formula  space group  theory  enthalpy of formation [eV/atom]
ScZrAuZn  P4mm  r²SCAN+D3(BJ)  -0.5
Pb1 Se2 Sn3 Te2  No. 42  r2SCAN  -0.4
ordered LiSr0.5Ca0.5Sb  No. 164  HSE06  -1.1
Ga4SeTe5  R-3m  LDA  -0.2